Relaxed structures from a DFT study of Cu on Ga's site at the P core of the Lomer edge dislocation in GaP (F-43m)

They can include metastable forms and reference structures, such as a clean host or a free molecule. Learned potentials proposed many of the starting structures, and made any amorphous part.

The defect in the dipole's cell (CuGa279P280), relaxed in r2SCAN:
560
Lattice="19.1433 -19.3605 -1.9294 19.1434 19.3605 1.9258 0 0 15.4207" pbc="T T T"
Ga 19.16 -17.296 -0.003
P 17.35 -15.875 -0.007
P 21.166 -15.908 0.008
Ga 19.653 -11.816 0.022
Ga 23.477 -11.804 0.003
Ga 15.919 -11.674 0.004
Ga 12.15 -11.507 0
P 25.484 -10.458 -0.001
P 21.578 -10.394 0.008
P 10.208 -10.254 -0.001
P 14.082 -10.263 -0.002
P 17.829 -10.343 -0.005
Ga 8.295 -6.415 0.002
Ga 12.131 -6.421 0
Ga 15.891 -6.323 -0.001
Ga 19.601 -6.232 0.001
Ga 23.455 -6.21 -0.003
Ga 27.378 -6.127 -0.002
Ga 31.32 -6.127 -0.002
P 10.212 -5.168 0.002
P 6.461 -5.019 0.004
P 13.965 -5.032 0.001
P 17.665 -4.843 -0.003
P 21.472 -4.829 -0.004
P 25.357 -4.768 -0.006
P 33.344 -4.771 -0.002
P 29.35 -4.657 -0.003
Ga 9 -1.192 0.004
Ga 11.428 -1.195 0.002
Ga 5.321 -0.781 0.007
Ga 15.095 -0.79 -0.002
Ga 1.463 -0.712 0.002
Ga 18.948 -0.716 -0.002
Ga 22.832 -0.671 -0.003
Ga 35.865 -0.669 -0.003
Ga 26.783 -0.575 -0.003
Ga 31.917 -0.577 -0.004
P 18.78 -18.644 1.927
Ga 17.618 -14.5 1.909
Ga 21.342 -14.51 1.937
P 23.379 -13.192 1.933
P 15.842 -13.002 1.925
Ga 10.213 -8.966 1.928
Ga 14.087 -8.977 1.929
Ga 17.858 -9.037 1.948
Ga 25.478 -9.023 1.928
Ga 29.346 -9.033 1.925
P 8.275 -7.706 1.929
P 12.152 -7.711 1.928
P 15.968 -7.641 1.929
P 19.701 -7.597 1.921
P 23.533 -7.606 1.92
P 27.416 -7.563 1.925
Ga 10.218 -3.889 1.928
Ga 6.576 -3.709 1.933
Ga 13.854 -3.72 1.924
Ga 17.473 -3.488 1.925
Ga 21.29 -3.458 1.925
Ga 25.226 -3.373 1.924
Ga 33.476 -3.372 1.925
Ga 29.352 -3.224 1.925
P 8.461 -2.434 1.931
P 11.97 -2.436 1.929
P 4.915 -2.122 1.931
P 15.503 -2.127 1.925
P 19.288 -2.065 1.925
P 23.145 -2.033 1.925
P 35.554 -2.032 1.925
P 27.153 -1.926 1.924
P 31.548 -1.927 1.925
Ga 7.856 1.837 1.93
Ga 12.551 1.834 1.927
Ga 3.875 2.027 1.936
Ga 16.528 2.014 1.926
Ga 20.388 2.059 1.926
Ga 24.174 2.119 1.926
Ga 34.523 2.114 1.92
Ga 27.699 2.576 1.925
Ga 30.999 2.575 1.924
P 10.201 2.987 1.928
P 5.982 3.333 1.93
P 14.421 3.33 1.927
P 18.372 3.442 1.926
P 22.191 3.494 1.926
P 25.756 3.773 1.925
P 32.941 3.77 1.924
P 29.349 4.122 1.925
Ga 8.258 7.419 1.928
Ga 12.14 7.418 1.927
Ga 16.061 7.555 1.927
Ga 19.9 7.59 1.927
Ga 23.648 7.692 1.926
Ga 27.412 7.855 1.926
P 10.202 8.882 1.927
P 14.063 8.903 1.927
P 17.962 8.972 1.927
P 21.737 9.027 1.927
P 25.48 9.101 1.927
Ga 19.962 13.14 1.928
Ga 23.685 13.055 1.93
Ga 16.105 13.152 1.927
P 18.087 14.534 1.927
P 21.899 14.523 1.928
P 19.493 -13.081 1.98
Ga 21.614 -9.02 1.961
P 17.917 -10.402 3.841
Ga 15.892 -6.322 3.85
Ga 19.155 -17.289 3.854
P 17.358 -15.852 3.853
P 21.16 -15.904 3.854
Cu 19.702 -11.808 3.85
Ga 23.43 -11.77 3.854
Ga 15.976 -11.676 3.851
Ga 12.168 -11.51 3.854
P 25.474 -10.454 3.853
P 21.503 -10.398 3.851
P 10.22 -10.258 3.855
P 14.11 -10.272 3.853
Ga 8.297 -6.416 3.856
Ga 12.133 -6.421 3.853
Ga 19.602 -6.237 3.85
Ga 23.456 -6.214 3.852
Ga 27.379 -6.127 3.852
Ga 31.321 -6.126 3.853
P 10.213 -5.168 3.855
P 6.462 -5.021 3.858
P 13.966 -5.03 3.852
P 17.666 -4.843 3.851
P 21.472 -4.83 3.852
P 25.357 -4.768 3.852
P 33.345 -4.771 3.853
P 29.351 -4.656 3.853
Ga 9.002 -1.191 3.857
Ga 11.429 -1.194 3.854
Ga 5.319 -0.781 3.859
Ga 15.095 -0.79 3.853
Ga 1.459 -0.708 3.857
Ga 18.949 -0.716 3.853
Ga 22.832 -0.671 3.853
Ga 35.867 -0.666 3.852
Ga 26.783 -0.575 3.853
Ga 31.922 -0.573 3.853
P 7.425 0.512 3.855
P 12.991 0.515 3.854
P 3.51 0.673 3.858
P 16.897 0.668 3.853
P 20.77 0.714 3.853
P 24.656 0.786 3.853
P 34.041 0.788 3.853
P 28.229 1.296 3.852
P 30.469 1.295 3.852
Ga 10.195 4.458 3.855
Ga 6.129 4.727 3.858
Ga 14.257 4.716 3.854
Ga 18.159 4.809 3.854
Ga 21.974 4.854 3.854
Ga 25.659 5.094 3.853
Ga 33.05 5.093 3.852
Ga 29.353 5.368 3.853
P 8.234 5.973 3.856
P 12.16 5.971 3.855
P 16.148 6.158 3.855
P 20.014 6.222 3.854
P 23.721 6.368 3.854
P 27.418 6.573 3.853
P 31.286 6.571 3.852
Ga 14.07 10.336 3.855
Ga 17.957 10.362 3.855
Ga 21.733 10.366 3.855
Ga 25.49 10.393 3.855
P 16.026 11.747 3.855
P 23.612 11.738 3.857
P 12.139 11.797 3.855
P 19.867 11.771 3.855
Ga 18.268 15.91 3.855
Ga 22.089 15.88 3.856
P 20.27 17.298 3.856
P 19.505 -13.085 5.718
Ga 17.865 -9.044 5.745
Ga 21.619 -9.02 5.742
P 18.78 -18.644 5.781
Ga 17.625 -14.498 5.795
Ga 21.345 -14.517 5.78
P 23.381 -13.195 5.771
P 15.846 -13.002 5.778
Ga 10.215 -8.967 5.781
Ga 14.089 -8.977 5.776
Ga 25.48 -9.022 5.777
Ga 29.347 -9.032 5.78
P 8.276 -7.707 5.782
P 12.153 -7.711 5.779
P 15.972 -7.645 5.769
P 19.703 -7.599 5.778
P 23.535 -7.606 5.785
P 27.417 -7.563 5.78
Ga 10.219 -3.89 5.781
Ga 6.577 -3.71 5.785
Ga 13.854 -3.72 5.778
Ga 17.474 -3.488 5.778
Ga 21.29 -3.458 5.779
Ga 25.226 -3.373 5.78
Ga 33.477 -3.371 5.78
Ga 29.353 -3.224 5.78
P 8.462 -2.434 5.783
P 11.97 -2.435 5.781
P 4.916 -2.123 5.784
P 15.504 -2.127 5.779
P 19.288 -2.065 5.78
P 23.145 -2.033 5.78
P 35.554 -2.031 5.78
P 27.154 -1.926 5.78
P 31.549 -1.926 5.78
Ga 7.854 1.837 5.782
Ga 12.551 1.834 5.782
Ga 3.868 2.031 5.784
Ga 16.528 2.014 5.781
Ga 20.388 2.059 5.781
Ga 24.174 2.119 5.781
Ga 34.536 2.127 5.779
Ga 27.7 2.576 5.78
Ga 31.001 2.576 5.78
P 10.2 2.988 5.782
P 5.978 3.333 5.781
P 14.42 3.331 5.782
P 18.372 3.442 5.782
P 22.191 3.494 5.781
P 25.756 3.773 5.781
P 32.942 3.771 5.779
P 29.35 4.122 5.78
Ga 8.25 7.424 5.782
Ga 12.138 7.418 5.782
Ga 16.061 7.555 5.782
Ga 19.901 7.59 5.782
Ga 23.651 7.692 5.781
Ga 27.419 7.855 5.781
P 10.2 8.883 5.782
P 14.062 8.903 5.782
P 17.963 8.972 5.783
P 21.739 9.026 5.783
P 25.484 9.1 5.782
Ga 19.962 13.14 5.783
Ga 23.686 13.054 5.784
Ga 16.106 13.152 5.782
P 18.087 14.534 5.782
P 21.899 14.522 5.783
Ga 19.161 -17.297 7.711
P 17.352 -15.875 7.71
P 21.17 -15.914 7.703
Ga 19.659 -11.82 7.677
Ga 23.479 -11.805 7.702
Ga 15.921 -11.675 7.699
Ga 12.151 -11.507 7.708
P 25.485 -10.458 7.705
P 21.58 -10.395 7.694
P 10.209 -10.254 7.711
P 14.083 -10.264 7.708
P 17.833 -10.347 7.7
Ga 8.297 -6.417 7.71
Ga 12.133 -6.422 7.707
Ga 15.894 -6.326 7.699
Ga 19.602 -6.233 7.7
Ga 23.456 -6.21 7.707
Ga 27.379 -6.127 7.708
Ga 31.321 -6.126 7.708
P 10.213 -5.168 7.707
P 6.463 -5.02 7.712
P 13.967 -5.033 7.701
P 17.666 -4.844 7.705
P 21.472 -4.829 7.708
P 25.358 -4.767 7.71
P 33.345 -4.771 7.708
P 29.351 -4.656 7.708
Ga 9.002 -1.192 7.709
Ga 11.43 -1.195 7.707
Ga 5.32 -0.781 7.71
Ga 15.096 -0.791 7.707
Ga 1.46 -0.708 7.711
Ga 18.949 -0.716 7.707
Ga 22.832 -0.671 7.708
Ga 35.867 -0.666 7.708
Ga 26.783 -0.575 7.708
Ga 31.922 -0.573 7.707
P 7.426 0.512 7.708
P 12.992 0.514 7.709
P 3.511 0.673 7.707
P 16.897 0.668 7.708
P 20.771 0.714 7.708
P 24.656 0.787 7.708
P 34.042 0.788 7.705
P 28.229 1.296 7.708
P 30.47 1.295 7.708
Ga 10.196 4.458 7.709
Ga 6.13 4.726 7.707
Ga 14.257 4.715 7.71
Ga 18.159 4.809 7.709
Ga 21.974 4.854 7.709
Ga 25.659 5.095 7.708
Ga 33.053 5.094 7.706
Ga 29.354 5.369 7.707
P 8.236 5.972 7.708
P 12.161 5.97 7.709
P 16.148 6.158 7.71
P 20.014 6.223 7.71
P 23.721 6.368 7.709
P 27.42 6.574 7.708
P 31.289 6.571 7.708
Ga 14.071 10.336 7.71
Ga 17.957 10.362 7.71
Ga 21.734 10.366 7.71
Ga 25.49 10.392 7.709
P 16.026 11.748 7.71
P 23.613 11.738 7.711
P 12.139 11.797 7.71
P 19.867 11.771 7.71
Ga 18.269 15.911 7.71
Ga 22.089 15.881 7.71
P 20.27 17.298 7.71
P 18.783 -18.65 9.637
Ga 21.388 -14.556 9.636
Ga 17.584 -14.514 9.634
P 23.4 -13.206 9.632
P 19.537 -13.143 9.639
P 15.838 -12.995 9.633
Ga 10.209 -8.963 9.638
Ga 14.076 -8.972 9.634
Ga 17.834 -9.009 9.625
Ga 21.599 -9.015 9.622
Ga 25.48 -9.029 9.633
Ga 29.346 -9.034 9.635
P 8.272 -7.703 9.639
P 12.145 -7.707 9.637
P 15.954 -7.63 9.632
P 19.694 -7.596 9.632
P 23.528 -7.617 9.633
P 27.414 -7.565 9.635
Ga 10.216 -3.891 9.635
Ga 6.576 -3.71 9.64
Ga 13.855 -3.723 9.631
Ga 17.474 -3.489 9.633
Ga 21.289 -3.457 9.634
Ga 25.226 -3.373 9.636
Ga 33.477 -3.372 9.635
Ga 29.352 -3.224 9.635
P 8.461 -2.433 9.636
P 11.969 -2.439 9.633
P 4.917 -2.122 9.637
P 15.504 -2.13 9.634
P 19.288 -2.065 9.635
P 23.145 -2.032 9.636
P 35.554 -2.032 9.635
P 27.154 -1.926 9.636
P 31.548 -1.927 9.635
Ga 7.857 1.836 9.636
Ga 12.552 1.831 9.637
Ga 3.877 2.023 9.633
Ga 16.528 2.013 9.636
Ga 20.388 2.059 9.636
Ga 24.174 2.12 9.636
Ga 34.525 2.115 9.638
Ga 27.7 2.577 9.635
Ga 31.001 2.576 9.635
P 10.202 2.986 9.636
P 5.984 3.331 9.633
P 14.42 3.329 9.637
P 18.372 3.442 9.637
P 22.191 3.494 9.636
P 25.756 3.774 9.635
P 32.943 3.77 9.634
P 29.35 4.123 9.635
Ga 8.259 7.419 9.636
Ga 12.14 7.417 9.637
Ga 16.061 7.555 9.637
Ga 19.901 7.59 9.638
Ga 23.649 7.692 9.637
Ga 27.413 7.855 9.636
P 10.203 8.882 9.637
P 14.063 8.903 9.637
P 17.963 8.972 9.638
P 21.737 9.027 9.638
P 25.481 9.101 9.637
Ga 19.962 13.14 9.638
Ga 23.686 13.054 9.639
Ga 16.106 13.152 9.637
P 18.087 14.534 9.637
P 21.9 14.522 9.638
Ga 19.164 -17.302 11.564
P 17.358 -15.872 11.562
P 21.18 -15.924 11.564
Ga 19.657 -11.782 11.561
Ga 23.487 -11.811 11.562
Ga 15.914 -11.675 11.562
Ga 12.149 -11.506 11.564
P 25.487 -10.459 11.563
P 21.59 -10.392 11.561
P 10.208 -10.253 11.565
P 14.081 -10.262 11.563
P 17.823 -10.339 11.559
Ga 8.293 -6.413 11.567
Ga 12.127 -6.417 11.564
Ga 15.883 -6.315 11.56
Ga 19.6 -6.232 11.561
Ga 23.45 -6.217 11.562
Ga 27.377 -6.129 11.563
Ga 31.32 -6.127 11.563
P 10.209 -5.165 11.565
P 6.459 -5.016 11.57
P 13.961 -5.027 11.561
P 17.664 -4.844 11.561
P 21.471 -4.83 11.562
P 25.354 -4.772 11.562
P 33.344 -4.771 11.563
P 29.349 -4.657 11.562
Ga 9 -1.198 11.566
Ga 11.432 -1.203 11.564
Ga 5.324 -0.783 11.566
Ga 15.096 -0.793 11.563
Ga 1.464 -0.712 11.567
Ga 18.949 -0.716 11.563
Ga 22.832 -0.67 11.563
Ga 35.866 -0.669 11.563
Ga 26.784 -0.573 11.563
Ga 31.917 -0.576 11.564
P 7.431 0.511 11.563
P 12.991 0.51 11.564
P 3.515 0.67 11.562
P 16.897 0.667 11.563
P 20.77 0.714 11.563
P 24.656 0.787 11.563
P 34.037 0.781 11.564
P 28.229 1.298 11.563
P 30.469 1.295 11.562
Ga 10.2 4.455 11.564
Ga 6.145 4.715 11.563
Ga 14.258 4.715 11.565
Ga 18.159 4.809 11.564
Ga 21.974 4.854 11.564
Ga 25.658 5.095 11.563
Ga 33.046 5.092 11.56
Ga 29.352 5.369 11.563
P 8.242 5.97 11.564
P 12.163 5.97 11.565
P 16.149 6.158 11.565
P 20.014 6.223 11.565
P 23.72 6.368 11.564
P 27.418 6.574 11.564
P 31.285 6.573 11.562
Ga 14.07 10.336 11.565
Ga 17.957 10.362 11.565
Ga 21.733 10.367 11.566
Ga 25.488 10.394 11.565
P 16.026 11.747 11.565
P 23.611 11.74 11.566
P 12.138 11.796 11.564
P 19.866 11.771 11.565
Ga 18.269 15.91 11.565
Ga 22.09 15.881 11.565
P 20.271 17.298 11.564
P 18.782 -18.648 13.492
Ga 21.387 -14.554 13.492
Ga 17.583 -14.514 13.491
P 23.399 -13.205 13.492
P 19.536 -13.142 13.484
P 15.837 -12.995 13.492
Ga 10.208 -8.963 13.493
Ga 14.075 -8.972 13.492
Ga 17.832 -9.007 13.492
Ga 21.598 -9.014 13.5
Ga 25.479 -9.028 13.492
Ga 29.346 -9.034 13.491
P 8.272 -7.703 13.494
P 12.145 -7.707 13.491
P 15.953 -7.629 13.488
P 19.694 -7.595 13.49
P 23.527 -7.617 13.491
P 27.414 -7.565 13.49
Ga 10.213 -3.89 13.495
Ga 6.574 -3.707 13.499
Ga 13.853 -3.721 13.491
Ga 17.473 -3.488 13.49
Ga 21.289 -3.456 13.49
Ga 25.226 -3.373 13.489
Ga 33.475 -3.373 13.491
Ga 29.351 -3.226 13.49
P 8.46 -2.432 13.497
P 11.968 -2.438 13.497
P 4.914 -2.118 13.496
P 15.503 -2.129 13.491
P 19.288 -2.065 13.49
P 23.145 -2.032 13.49
P 35.554 -2.034 13.49
P 27.153 -1.926 13.489
P 31.545 -1.93 13.49
Ga 7.861 1.833 13.493
Ga 12.552 1.831 13.492
Ga 3.883 2.014 13.494
Ga 16.528 2.013 13.491
Ga 20.388 2.059 13.491
Ga 24.174 2.119 13.491
Ga 34.523 2.116 13.489
Ga 27.699 2.577 13.49
Ga 31 2.575 13.49
P 10.205 2.986 13.492
P 5.989 3.327 13.492
P 14.421 3.329 13.492
P 18.372 3.442 13.492
P 22.191 3.494 13.492
P 25.756 3.773 13.491
P 32.942 3.772 13.489
P 29.35 4.123 13.49
Ga 8.261 7.416 13.492
Ga 12.141 7.417 13.492
Ga 16.061 7.555 13.492
Ga 19.9 7.59 13.492
Ga 23.648 7.692 13.492
Ga 27.412 7.855 13.491
P 10.203 8.881 13.492
P 14.063 8.903 13.492
P 17.963 8.972 13.493
P 21.737 9.027 13.493
P 25.48 9.101 13.492
Ga 19.962 13.14 13.493
Ga 23.684 13.056 13.495
Ga 16.105 13.152 13.493
P 18.087 14.534 13.492
P 21.898 14.524 13.493
P 7.427 0.513 15.422
P 12.99 0.514 15.42
P 3.511 0.674 15.425
P 16.896 0.668 15.418
P 20.77 0.714 15.418
P 24.656 0.786 15.419
P 34.036 0.781 15.415
P 28.228 1.297 15.417
P 30.468 1.294 15.418
Ga 10.2 4.456 15.42
Ga 6.144 4.716 15.42
Ga 14.258 4.715 15.419
Ga 18.159 4.809 15.419
Ga 21.973 4.854 15.419
Ga 25.658 5.094 15.419
Ga 33.045 5.092 15.418
Ga 29.352 5.369 15.418
P 8.242 5.97 15.421
P 12.163 5.97 15.42
P 16.148 6.158 15.42
P 20.014 6.222 15.42
P 23.72 6.368 15.419
P 27.417 6.574 15.419
P 31.284 6.573 15.418
Ga 14.07 10.336 15.42
Ga 17.957 10.362 15.421
Ga 21.733 10.367 15.421
Ga 25.488 10.394 15.42
P 16.025 11.747 15.42
P 23.611 11.74 15.422
P 12.138 11.796 15.42
P 19.866 11.771 15.421
Ga 18.268 15.909 15.42
Ga 22.089 15.88 15.422
P 20.271 17.297 15.42
